Crystal & Symmetry & Method & Result \\
\hline
tetragonal ordered Ta$_{0.25}$Nb$_{0.75}$Ru & P4/mmm & r2SCAN & interband ε$_{2}$ at 3 eV 30; interband ε$_{2}$ at 5 eV 16 \\
trigonal RhIrPd intermetallic & P$\bar{3}$m1 & r2SCAN & interband ε$_{2}$ at 3 eV 13; interband ε$_{2}$ at 5 eV 4.5 \\
orthorhombic BaPdGa intermetallic & Pbcm & r2SCAN & interband ε$_{2}$ at 3 eV 9.7; interband ε$_{2}$ at 5 eV 4.9 \\
orthorhombic Mg$_{8}$Zn$_{2}$Al intermetallic & Immm & r2SCAN & interband ε$_{2}$ at 0.5 eV 109; interband ε$_{2}$ at 0.75 eV 60; interband ε$_{2}$ at 1 eV 44; interband ε$_{2}$ at 1.25 eV 58; interband ε$_{2}$ at 1.5 eV 59; interband ε$_{2}$ at 2 eV 24 \\
orthorhombic Ca$_{4}$RhZn$_{3}$ intermetallic & Pmm2 & r2SCAN & interband ε$_{2}$ at 3 eV 5.8; interband ε$_{2}$ at 5 eV 3.0 \\
monoclinic Zr$_{2}$Pd$_{3}$Cu$_{4}$ intermetallic & C2/m & r2SCAN & interband ε$_{2}$ at 3 eV 18; interband ε$_{2}$ at 5 eV 9.8 \\
CaPt2AlSn & P4/nmm & r2SCAN & interband ε$_{2}$ at 3 eV 6.2; interband ε$_{2}$ at 5 eV 6.3 \\
Sr3Ga2Si3 & Cmcm & r2SCAN & interband ε$_{2}$ at 3 eV 13; interband ε$_{2}$ at 5 eV 6.3 \\
tetragonal BaGaSn$_{3}$ intermetallic & I4mm & r2SCAN & interband ε$_{2}$ at 3 eV 16; interband ε$_{2}$ at 5 eV 5.3 \\
tetragonal Ti$_{5}$NiIr$_{4}$ intermetallic & P4/mmm & r2SCAN & interband ε$_{2}$ at 0.5 eV 59; interband ε$_{2}$ at 0.75 eV 27; interband ε$_{2}$ at 1 eV 13; interband ε$_{2}$ at 1.25 eV 16; interband ε$_{2}$ at 1.5 eV 20; interband ε$_{2}$ at 2 eV 22 \\
orthorhombic strontium palladium silicide SrPd$_{3}$Si$_{2}$ & Imma & r2SCAN & interband ε$_{2}$ at 3 eV 8.0; interband ε$_{2}$ at 5 eV 7.0 \\
tetragonal SrPd$_{4}$Ga$_{8}$ intermetallic & I4/mmm & r2SCAN & interband ε$_{2}$ at 3 eV 11; interband ε$_{2}$ at 5 eV 8.2 \\